Formula & Case & Method & Remark & Result \\
\hline
surface reaction SiH$_{2}$I$_{2}$* → SiHI$_{2}$* + H* on silicon-terminated tetragonal MoSi$_{2}$(112) precovered with 4.0 N(CH$_{3}$)$_{2}$/nm² & surface cell area 1.24 nm² & optB88-vdW//rev-vdW-DF2 & the same calculation in rev-vdW-DF2 missed its lab check on clean surfaces' barriers; it binds differently on the clean surface & energy of the transition state less that on the clean surface, both relative to the gas 0.83 eV \\
surface reaction Rh(CH$_{2}$CHCH$_{2}$)(CO)$_{2}$(ads) → Rh(CH$_{2}$CHCH)(CO)$_{2}$(ads) + H(ads) on Al/Rh-terminated RhAl(110) initially covered with CH$_{2}$CHCH$_{2}$ at 2.0 per nm² & surface cell area 1.01 nm² & harmonic transition-state theory on rev-vdW-DF2 & this method missed its lab check on clean surfaces' barriers; may be too fast, as any rise to the separated fragments isn't counted & log10 of the forward rate constant in s⁻¹ (200 °C) 4.3; log10 of the forward rate constant in s⁻¹ (300 °C) 5.9; log10 of the forward rate constant in s⁻¹ (400 °C) 7.1; log10 of the reaction probability per collision from the gas (300 °C, if the layer doesn't block it) 0.0 \\